Task: estimate the PBEsol result for HFeO2 [Pmn21, #31] (remark: doubtful).
Answer: shortest H–X distance (X in the first shell) 1.091 Å and maximum first-shell H–neighbour separation r_max 1.091 Å